Simulation summary

compound; symmetry; case; experimental value; theory; calculated band gap [eV]
Ti4Nb4Zn; I4/mmm; (100) facet, 9.4 Å film; -; hybrid DFT (HSE06); 0.0
PdS; P63/mmc; (11-20) surface, 5.4 Å film; bulk PdS (P42/m): band gap 1.6 eV; DFT (LDA); 0.0